First-principles data

- Zr$_6$PtBi$_2$ (space group P$\bar{6}$2m): DFT-r2SCAN shear modulus 58.7 GPa, Young's modulus 151 GPa, Poisson ratio 0.28, density 9.40 g/cm³, hydrostatic bulk modulus 116 GPa, universal anisotropy index 0.17
- ScTi3Rh4 (space group P4/mmm): DFT-r2SCAN permittivity at 633 nm (ε1) 1.1, permittivity at 633 nm (ε2) 16